First-principles data

Task: estimate the DD-RSH-CAM result for the Mo(i) defect in cristobalite-like germanium diselenide (space group I-42d) (remark: a lower state may be missing; a further charge may be stable; this method missed its lab check).
Answer: most positive stable charge state 3 e and lowest charge state that is stable -3 e

Q: What does HSE06 give for the Pt(Zr) defect in HfZrO4 (HZO) (space group P21) (chemically ordered alloy) (remark: the carriers may be the host's own; a charge may not be stable)?
A: The most positive stable charge state is 3 e.

Task: estimate the DD-RSH-CAM result for Sc on Be's site in wurtzite BeO (space group P63mc) (remark: this method missed its lab check).
Answer: most positive stable charge state 1 e and lowest charge state that is stable -5 e

Q: What does DD-RSH-CAM give for the B(O) defect in zircon-type ZrSiO4 (remark: a further charge may be stable)?
A: The most positive stable charge state is 5 e.

Task: estimate the DD-RSH-CAM result for a substitutional Bi impurity at the Al site in zinc-blende AlP (space group No. 216).
Answer: most positive stable charge state 2 e and lowest charge state that is stable 0.00 e

Task: estimate the DD-RSH-CAM result for the Bi(Ga) defect in cubic Al1 Ga3 P4 (space group P-43m) (chemically ordered alloy) (remark: a further charge may be stable).
Answer: most positive stable charge state 2 e and lowest charge state that is stable 0.00 e

Task: estimate the r²SCAN with HSE06 band edges result for the B(i) defect in luzonite-type Ga3AlAs4 (chemically ordered alloy) (remark: a lower state may be missing).
Answer: most positive stable charge state 1 e and lowest charge state that is stable -1 e

Task: estimate the HSE06 result for K on Pb's site in PbZrO3 (space group Pbam) (on the 4h site with 8 O neighbours at a mean 2.73 Å) (remark: not checked against measurements).
Answer: most positive stable charge state 3 e and lowest charge state that is stable -1 e

Q: What does HSE06 give for the P(i) defect in monoclinic B4C (boron carbide) (space group Cm) (remark: a lower state may be missing; this method missed its lab check)?
A: The most positive stable charge state is 3 e and the lowest charge state that is stable is -3 e.

Q: What does DD-RSH-CAM give for interstitial Fe in Ga7AlAs8 (space group F-43m) (an ordered alloy) (remark: a lower state may be missing; a further charge may be stable; this method missed its lab check)?
A: The most positive stable charge state is 2 e and the lowest charge state that is stable is 0.00 e.

Task: estimate the DD-RSH-CAM result for the B(Mg) defect in orthorhombic Mg1 O2 Zn1 (space group Pmc21) (chemically ordered alloy) (remark: a further charge may be stable; this method missed its lab check).
Answer: most positive stable charge state 1 e and lowest charge state that is stable 0.00 e

Task: estimate the HSE06 result for the W(Zn) defect in zinc blende ZnS (space group F-43m).
Answer: most positive stable charge state 2 e and lowest charge state that is stable -1 e